Simulation summary

YIn3N4 (C2/m) by PBEsol -> density 7.808 g/cc, average nearest-neighbour interatomic distance 2.325 Å, cell parameter a 14.60 Å, b-axis lattice constant 3.341 Å, length of lattice vector c 10.99 Å, conventional unit-cell parameter β 129.1 degrees
SnZrWTe6 (P3m1) by rev-vdW-DF2 -> density 7.387 g/cc, average nearest-neighbour interatomic distance 2.874 Å, cell parameter a 3.877 Å, length of lattice vector c 20.02 Å, average distance from the Te site to its 3 nearest neighbors 2.875 Å
WAl4 (I4/m, no. 87), -2.4% isotropic strain within the (100) plane by PBE (remark: doubtful: the cells may differ in a second way, such as a distortion that only some of them made, so their differences needn't come from the stated change) -> density 6.362 g/cc, average nearest-neighbour interatomic distance 2.659 Å, shortest bond length from Al to its first coordination sphere 2.603 Å, maximum first-shell bond length around aluminum 3.153 Å, strain along the (100) plane normal 3.391 % [observed: unstrained WAl4 (Cm): density 6.04 g/cm³ (X-ray)]
GeBi2SeTe3 (R3m) by rev-vdW-DF2 -> density 7.231 g/cc, average nearest-neighbour interatomic distance 3.004 Å, cell parameter a 4.290 Å, length of lattice vector c 41.16 Å, average distance from the Bi site to its 6 nearest neighbors 3.083 Å
Pb2TiSnO6 (R3m, no. 160) by PBE -> density 8.360 g/cc, average nearest-neighbour interatomic distance 2.086 Å, cell parameter a 5.733 Å, length of lattice vector c 14.17 Å, average distance from the Ti site to its 6 nearest neighbors 1.992 Å
rocksalt lanthanum arsenide (Fm-3m, no. 225), -2% isotropic strain within the (001) plane by PBEsol -> density 6.441 g/cc, average nearest-neighbour interatomic distance 2.995 Å, shortest bond length from La to its first coordination sphere 2.995 Å, maximum first-shell bond length around lanthanum 3.072 Å, strain along the (001) plane normal 0.527 %
HgZnTe2 (P3m1, no. 156), P3m1 ordering, 17% unlike pairs by PBE -> density 6.527 g/cc, average nearest-neighbour interatomic distance 2.752 Å, cell parameter a 4.535 Å, length of lattice vector c 22.33 Å
CsNaNb2O6 (P4/mmm, no. 123) by r2SCAN -> density 5.529 g/cc, average nearest-neighbour interatomic distance 2.180 Å, cell parameter a 5.715 Å, length of lattice vector c 4.024 Å, average distance from the Na site to its 12 nearest neighbors 2.823 Å